{"compound": "the reaction Si2H6* → SiH3SiH2* + H* on Si-terminated CoSi2(111) precovered with 1.8 PF3 per nm²", "system": "1.12 nm² cell", "method": "harmonic transition-state theory on RPBE//rev-vdW-DF2", "remark": "the barrier may be far too high, as the top wasn't joined to the reactant; no saddle, as the path falls straight to the products; the reactant is unbound in this method, so this means little", "200 °C forward rate constant, log10(k/s⁻¹)": 6.9, "300 °C forward rate constant, log10(k/s⁻¹)": 7.8, "400 °C forward rate constant, log10(k/s⁻¹)": 8.4}
{"compound": "zinc-blende Si0.5Ge0.5", "system": "vacancy–Ga complex (Vac_{Ge}–Ga_{Si}), an ordered alloy, net spin 0 μB at charge +1 and 1 μB at charge 0", "method": "DD-r2SCAN", "remark": "the same atoms are lower as another defect; such values missed their lab check", "lattice relaxation energy in charge state +1, starting from the relaxed structure of charge state 0 [eV]": 0.10, "Huang–Rhys factor in charge state +1, starting from the geometry of charge state 0": 9.8, "effective harmonic phonon energy of the q = +1 potential energy curve in the +1/0 configuration coordinate diagram [meV]": 11, "lattice relaxation energy in charge state 0, starting from the relaxed structure of charge state +1 [eV]": 0.10, "Huang–Rhys factor in charge state 0, starting from the geometry of charge state +1": 11, "effective harmonic phonon energy of the q = 0 potential energy curve in the +1/0 configuration coordinate diagram [meV]": 10}